DFT (r2SCAN) predicts that In substituting for Te in Te (Pm-3m) (1 in 64) (remark: doubtful: the k-mesh, or the interpolation on it, may be too coarse) has a ⟨dNN⟩ (dopant site, 6-fold coordination) of 3.036 Å.
DFT (r2SCAN) predicts that an antimony substitutional on molybdenum (site 3 of 4) in Mo7N8Ti (#187) (14.3% Sb) has a ⟨dNN⟩ (dopant site, 6-fold coordination) of 2.669 Å and a ΔV_atom/V_atom of 7.603 %.
r²SCAN+D3(BJ) predicts that a boron substitutional on tellurium (6-fold site) in beta-As2Te3 (#166) (1 in 21) (remark: doubtful: a label or description may not fit the structure that was computed) has a ⟨dNN⟩ (dopant site, 6-fold coordination) of 2.584 Å.
DFT (r2SCAN) gives a chlorine substitutional on tellurium in D4 AgSbTe2 (6.25% Cl) (remark: doubtful: the k-mesh, or the interpolation on it, may be too coarse) a ⟨dNN⟩ (dopant site, 6-fold coordination) of 3.027 Å and a ΔV_atom/V_atom of -0.197 %.